r²SCAN+rVV10 predicts that NaOH (P2_1/m) has a mean Bader charge (Na) of 0.87 e, a mean Bader charge (O) of -1.38 e and a mean Bader charge (H) of 0.51 e.
r²SCAN+rVV10 predicts that NpLa2Rb3Se6 (C2/m) has an electrons per atom (filled shells, Rb 4p) of 6.0, a band centre from the valence band top (filled shells, Rb 4p) of -11.30 eV, an electrons per atom (filled shells, La 5d) of 1.7, an electrons per atom (filled shells, La 4f) of 0.2, a band centre from the valence band top (filled shells, La 4f) of -1.78 eV and an electrons per atom (filled shells, Np 6d) of 1.9.
r²SCAN+rVV10 gives In2ZrF6 (P-3m1) an electrons per atom (filled shells, F 2p) of 5.5 and a band centre from the valence band top (filled shells, F 2p) of -6.15 eV.
r²SCAN+U predicts that VCrO4 (Imma) has a Neel temperature of 28 K, a mean field temperature of 38 K, a Curie Weiss temperature of -1.6 K, a magnon bandwidth of 11 meV, a fastest magnon speed of 2.1 km/s and a slowest magnon speed of 1.3 km/s. Experimentally, VCrO4 (VCrO4 type, Cmcm) has a Néel temperature of 50 K (approximate).
r2SCAN predicts that Ga2Cu4La3 (C2/m) has a volume of 21.1 Å³ per atom.
r²SCAN+rVV10 gives C14H12BrClOS (P1) an energy above hull of 208 meV/atom, a cohesive energy of 4.88 eV/atom and a density of 1.71 g/cm³.
r²SCAN+rVV10 predicts that C12H16INO2S (P21) has an electrons per atom (filled shells, N 2p) of 3.6, a band centre from the valence band top (filled shells, N 2p) of -4.01 eV, an electrons per atom (filled shells, S 3p) of 1.5, a band centre from the valence band top (filled shells, S 3p) of -6.95 eV, an electrons per atom (filled shells, I 5p) of 5.0 and a band centre from the valence band top (filled shells, I 5p) of -0.81 eV.
r²SCAN+rVV10 shifted to the HSE06 gap predicts that C10H13N3O6 (P1) has a refractive index at 589 nm (at 57° from c) of 1.56, a refractive index at 589 nm (at 27° from a) of 1.71 and a refractive index at 589 nm (at 35° from c) of 1.87.
r2SCAN predicts that ZnRh2Sc4 (R-3m) has a colour CIELAB (L*) of 71, a colour CIELAB (a*) of 7, a colour CIELAB (b*) of 3 and a colour CIELAB (C*) of 8.
r2SCAN predicts that Sn5Pd2Ba (Immm) has a states at Fermi level with spin-orbit coupling of 0.43 per eV per atom.
r2SCAN gives BiLiSeS (R3m) a calculated least direct gap of 1.60 eV and a calculated band gap with spin-orbit coupling of 0.86 eV.
r2SCAN predicts that Sc6GaSn2 (P-62m) has a states at the Fermi level of 0.46 per eV per atom.
r2SCAN predicts that CoMn2 (C2/m) has a plasma frequency of 2.23 eV, a rms Fermi velocity of 1.96 ×10⁵ m/s, a resistivity times mean free path of 21.4 ×10⁻¹⁶ Ω m², a lowest plasma frequency of 1.62 eV, a highest plasma frequency of 2.58 eV and a resistivity times mean free path along best axis of 17.4 ×10⁻¹⁶ Ω m².
r²SCAN+rVV10 predicts that YO4N (Pcca) has a mean Bader charge (Y) of 2.26 e, a mean Bader charge (N) of 0.93 e and a mean Bader charge (O) of -0.80 e.
r2SCAN gives Ir2SrP2 (C2/c) a volume of 19.4 Å³ per atom.
r2SCAN gives In3CuIr2Mg3 (P-62m) a unscreened plasma energy of free electrons of 4.90 eV, a least unscreened plasma energy over polarisations of 4.44 eV, a lowest plasmon of 13.85 eV, a plasmonic quality −ε1/ε2 at 633 nm of 0.87, a sunlight absorbed by an opaque piece of 32 % and a daylight through a 10 nm film of 31 %.